Calculated properties

Formula; System; Method; Remark; BE(C 1s) relative to E_vac of the surface prior to adsorption (single-line experimental calibration) [eV]
α-cristobalite SiO2(101) with OSiMe3 and OH coverages of 2.4 and 2.4 nm⁻²; "C atom (in a molecule with no bond to the surface; bonded to 2 H, C and P) of intact adsorbed BuPO3H2, θ = 0.61 nm⁻²"; HSE06 ΔSCF on r2SCAN+rVV10 geometries; "its lab check passed, but had no case like this; one of several forms of this termination"; 290.02
amorphous HfO2 with 6.7 F per nm²; C atom (bonded to 2 H, C and Zn, and to Hf of the surface) of intact adsorbed ZnEt2, coverage 0.84 per nm²; HSE06 ΔSCF on r2SCAN+rVV10 geometries; "its lab check passed, but had no case like this; one small patch, and a learned potential made the glass; the surface is metastable, as it has a lower form; a bond of the surface opens"; 289.56
bare amorphous Al2O3; C atom (bonded to 3 H and C) of intact adsorbed EtOH, coverage 0.90 per nm²; HSE06 ΔSCF on r2SCAN+rVV10 geometries; "one small patch, and a learned potential made the glass; at best metastable, as a reacted form is lower"; 291.26